First-principles data

Q: What does DFT (r2SCAN) give for Ag at the (10-11)[1-210] symmetric tilt grain boundary in hcp Ru (one solute atom per 0.66 nm²) (remark: this method missed its lab check)?
A: The segregation energy at the most stable site, relative to a substitutional site in bulk Ru (negative = favorable segregation) is -0.32 eV.